PBEsol + Landauer transport gives bcc Mo Σ23 asymmetric GB (40.5°, (5 -14 3)/(-5 -13 6)) with an interstitial O atom (site no. 63 of 86 in order of increasing energy from a machine-learning potential, 0.66 solutes per nm²) (remark: the same calculation in r2SCAN missed its lab check on pure metals' clean boundaries; it moved off that site as it relaxed) a solute-induced increase in specific grain boundary resistance of 0.077 fΩ m², an areal resistance of 0.969 fΩ m², a mean reflection coefficient for electrons arriving from the (5 -14 3) grain of 55.1 %, a mean reflection coefficient for electrons arriving from the (-5 -13 6) grain of 54.6 % and a ballistic Landauer conductance per unit area of 0.5666 ×10¹⁵ S/m².

PBEsol + Landauer transport predicts that Cl substituting for Al at the Σ7 (321)[-111] symmetric tilt grain boundary in CsCl-type RuAl (1.0 solute atoms per nm²) (remark: the same calculation in r2SCAN missed its lab check on pure metals' clean boundaries; may not be converged) has a solute-induced increase in specific grain boundary resistance of 0.11 fΩ m², an areal resistance of 1.18 fΩ m², a mean reflection coefficient for electrons of 61.8 % and a ballistic Landauer conductance per unit area of 0.5229 ×10¹⁵ S/m².

r2SCAN + Landauer transport predicts that Mn at the (11-21)[1-100] symmetric tilt boundary in hexagonal close-packed Ru (substituted for Ru, areal solute concentration 1.19 atoms/nm²) (remark: this method missed its lab check on pure metals' clean boundaries; the functionals differ widely on the added resistance; what a magnetic solute adds depends strongly on the functional; may not be converged) has a solute-induced increase in specific grain boundary resistance of 0.053 fΩ m², an areal resistance of 0.449 fΩ m², a mean reflection coefficient for electrons of 41.3 % and a ballistic Landauer conductance per unit area of 0.9197 ×10¹⁵ S/m².

PBEsol + Landauer transport gives the nitrogen-containing Σ = 3 (111)[1-10] symmetrical tilt (coherent twin) boundary in face-centred cubic Cu (interstitial segregant, 3.01 atoms/nm² of boundary) (remark: the same calculation in r2SCAN missed its lab check on pure metals' clean boundaries; may not be converged) a solute-induced increase in specific grain boundary resistance of 0.495 fΩ m², an areal resistance of 0.522 fΩ m², a mean reflection coefficient for electrons of 36.8 % and a ballistic Landauer conductance per unit area of 0.7047 ×10¹⁵ S/m².

r2SCAN + Landauer transport predicts that chlorine at the symmetric [1-10] tilt boundary Σ3 (112) of fcc iridium (substituted for Ir, areal solute concentration 2.76 atoms/nm²) (remark: this method missed its lab check on pure metals' clean boundaries; may not be converged) has a solute-induced increase in specific grain boundary resistance of 0.126 fΩ m², an areal resistance of 0.700 fΩ m², a mean reflection coefficient for electrons of 58.4 % and a ballistic Landauer conductance per unit area of 0.8330 ×10¹⁵ S/m².

LAK + Landauer transport gives Si substituting for Al at the Σ3 (112)[1-10] symmetric tilt grain boundary in CsCl-type NiAl (4.98 solute atoms per nm²) (remark: the same calculation in r2SCAN missed its lab check on pure metals' clean boundaries; may not be converged) a solute-induced increase in specific grain boundary resistance of 0.097 fΩ m², an areal resistance of 0.403 fΩ m², a mean reflection coefficient for electrons of 29.6 % and a ballistic Landauer conductance per unit area of 0.7354 ×10¹⁵ S/m².

PBEsol + Landauer transport predicts that carbon at a Σ7 (321)[-111] symmetrical tilt grain boundary in face-centered cubic rhodium (interstitial segregant, 3.7 atoms/nm² of boundary) (remark: the same calculation in r2SCAN missed its lab check on pure metals' clean boundaries; may not be converged) has a solute-induced increase in specific grain boundary resistance of 0.001 fΩ m², an areal resistance of 0.508 fΩ m², a mean reflection coefficient for electrons of 53.8 % and a ballistic Landauer conductance per unit area of 1.060 ×10¹⁵ S/m².